crystal, symmetry, method, result
YFe2P2, I4/mmm, DFT-PBEsol, c33 228.2 GPa; c44 132.4 GPa; Poisson's ratio from the Hill-averaged bulk and shear moduli 0.205; polycrystalline longitudinal sound velocity 7.200 km/s; transverse elastic wave velocity in the polycrystal 4.388 km/s; θD from the mean sound velocity 607.2 K
LaScNi2Al2, P-3m1, DFT-PBEsol, c33 103.7 GPa; c44 6.95 GPa; intraband plasma frequency ωp (isotropic average) 3.325 eV; in-plane Drude plasma frequency 3.535 eV; intraband plasma frequency ωp (E ∥ c) 2.858 eV; mean ρ0 × λ over crystal directions 17.00 10⁻¹⁶ Ω m²
Na5Ga2, R-3m, DFT-PBEsol, c33 38.55 GPa; c44 2.16 GPa; Poisson's ratio from the Hill-averaged bulk and shear moduli 0.337
Sr2PBr, I4_1/amd, DFT (LDA), c33 61.34 GPa; c44 17.43 GPa; maximum phonon frequency at Γ (simulation cell) 261.8 1/cm; Poisson's ratio from the Hill-averaged bulk and shear moduli 0.237; polycrystalline longitudinal sound velocity 4.194 km/s; transverse elastic wave velocity in the polycrystal 2.461 km/s
Sc2CAs, P63/mmc, DFT-PBEsol, c33 229.5 GPa; c44 80.54 GPa; Poisson's ratio from the Hill-averaged bulk and shear moduli 0.262; polycrystalline longitudinal sound velocity 6.739 km/s; transverse elastic wave velocity in the polycrystal 3.829 km/s; θD from the mean sound velocity 505.0 K
Sc3Ga4Si2, P-62m, DFT-PBEsol, c33 148.8 GPa; c44 59.74 GPa; Poisson's ratio from the Hill-averaged bulk and shear moduli 0.260; polycrystalline longitudinal sound velocity 5.684 km/s; transverse elastic wave velocity in the polycrystal 3.238 km/s; θD from the mean sound velocity 417.4 K
TiNiSb, P4/nmm, DFT-HSE06, c33 240.6 GPa; c44 37.60 GPa; Poisson's ratio from the Hill-averaged bulk and shear moduli 0.353; polycrystalline longitudinal sound velocity 5.067 km/s; transverse elastic wave velocity in the polycrystal 2.417 km/s; θD from the mean sound velocity 318.6 K
AuCd, R-3m, DFT-PBEsol, c33 189.7 GPa; c44 27.24 GPa; Poisson's ratio from the Hill-averaged bulk and shear moduli 0.418; polycrystalline longitudinal sound velocity 3.218 km/s; transverse elastic wave velocity in the polycrystal 1.209 km/s; θD from the mean sound velocity 155.4 K